Simulation summary

| formula | space group | method | result |
|---|---|---|---|
| Zn3Sb2P4 | P2 | r2SCAN+rVV10 | density 4.50 g/cm³; energy above competing phases 48 meV/atom; cohesive energy 2.94 eV/atom |
| Mg2Pd2H | Cmce | DFT-PBEsol | density 6.61 g/cm³; energy above competing phases 11 meV/atom; states at Fermi level 0.27 per eV per atom |
| Hf6V2Ge | I4/mcm | DFT (r2SCAN) | density 11.53 g/cm³; energy above competing phases 147 meV/atom; cohesive energy 5.80 eV/atom; states at Fermi level 1.12 per eV per atom |
| CuRhO3 | P-1 | r2SCAN+U+rVV10 | density 6.85 g/cm³; energy above competing phases 120 meV/atom |